Simulation summary

| Formula | Method | Remark | Minimum activation energy for surface diffusion by hopping [eV] |
|---|---|---|---|
| lone ruthenium atom on copper (100) carrying 25% of a monolayer of carbon | r2SCAN+rVV10 | not checked against measurements; the adatom is metastable, as it's lower once it enters or rearranges the surface; the added element's arrangement is assumed | 0.424 |